{"compound": "heavily thallium-doped 3C-SiC (F-43m, doping concentration 1.5×10²¹ cm⁻³, 3.12% C-site substitution)", "system": "periodic neutral impurities, r2SCAN lattice of the undoped host, spin-orbit coupling neglected", "method": "LAK on r2SCAN geometries", "remark": "not checked against measurements", "calculated mean energy of the minority-spin Tl p level in the gap above the valence band edge [eV]": 2.04, "calculated bottom of the minority-spin Tl p level in the gap above the valence band edge [eV]": 1.67, "calculated top of the minority-spin Tl p impurity band in the band gap, measured from the valence band maximum [eV]": 2.35, "filling of the minority-spin Tl p level in the gap [%]": 65, "fraction of the minority-spin Tl p in-gap state localized on Tl [%]": 31}